Simulation summary

Compound & Space group & System & Method & Remark & Result \\
\hline
CrMn3Ni2 & Amm2 & at 12 GPa & PET-OMAD-S (machine-learned potential) & - & cell volume per atom 10.0 Å³ per atom \\
Ca2ReRh3 & R-3m & - & N12 & - & near-Fermi-level density of states (DOS, window half-width ≈ 0.4 eV) 0.635 states/eV per atom \\
SrCaIrAuIn4 & P1 & - & r²SCAN+SOC & - & theoretical E_gap 0.00 eV \\
NiPt6In & P4/mmm & biaxially strained by +2% in the (100) plane & r2SCAN & - & near-Fermi-level density of states (DOS, window half-width ≈ 0.2 eV) 1.247 states/eV per atom; strain energy E_s 7.680 meV per atom; average in-plane stress (tensile positive) 3.733 GPa \\
CsCr5Se8 & C2/m & at 1.5 GPa & r2SCAN & - & lattice constant a 18.86 angstrom; b-axis lattice constant 3.668 angstrom; c-axis length 9.112 angstrom; crystallographic density D_x 5.573 g/cc; nearest-neighbor distance averaged over all atoms 2.573 angstrom; minimum first-shell distance around Cr 2.471 angstrom \\
Ta4VMn5 & P4/mmm & +1% biaxial strain in the (001) plane & TM & - & near-Fermi-level density of states (DOS, window half-width ≈ 0.2 eV) 0.285 states/eV per atom \\
dicobalt germanide & Pnma & non-spin-polarized & r2SCAN & - & cell volume per atom 11.1 Å³ per atom \\
MgZn5S6 & C222 & under uniaxial strain of -3% in the [001] direction, other dimensions fixed & GW (G₀W₀@PBEsol) & - & theoretical E_g (direct) 3.535 eV; median of the energy distribution of optical transitions 7.638 eV \\
titanium monosilicide & Cmmm & - & PBEsol & - & near-Fermi-level density of states (DOS, window half-width ≈ 0.2 eV) 0.538 states/eV per atom; average Fermi velocity 4.350 10⁵ m/s \\
Ga3Al3P4N2 & P3m1 & biaxially strained by -2.4% in the (11-20) plane & r2SCAN & - & cell volume per atom 16.4 Å³ per atom \\
C24H12B2N4S4 & P-1 & external pressure of 0.5 GPa & DD-r²SCANH & doubtful: the k-mesh, or the interpolation on it, may be too coarse & theoretical E_g (direct) 1.505 eV \\
ScWO4 & Cmmm & - & LDA & - & near-Fermi-level density of states (DOS, window half-width ≈ 0.2 eV) 0.367 states/eV per atom \\